Computed values

[r2SCAN+rVV10] initially bare wurtzite ZnO(10-10), after replacing 0.7 O per nm² by S, 1.34 nm² cell (remark: from a provisional projection): S-Zn ICOHP (avg.), added S attached to 3 Zn = -2.51 eV, ICOBI-derived mean bond order of S–Zn bonds formed by added S having 3 Zn in the first coordination shell = 0.42